Simulation summary

According to DD-RSH-CAM, a B$_\text{O}$ center in ordered Hf$_{0.5}$Zr$_{0.5}$O$_2$ (P$\bar{1}$, #2) (ordered alloy, Wyckoff position 2i with 1 Hf, 2 Zr and 1 O neighbors at an average distance of 2.20 Å) (remark: a further charge may be stable) has a highest stable charge state of 5 e and a minimum stable charge q$_{min}$ of -3 e.
At the DD-RSH-CAM level, a Nb$_\text{Si}$ center in low quartz (SiO$_2$) (remark: this method missed its lab check) shows a highest stable charge state of 1 e.